First-principles data

When Cs2KOI (P4/mmm) is calculated with TM, the average volume per atom is 36.5 Å³/atom.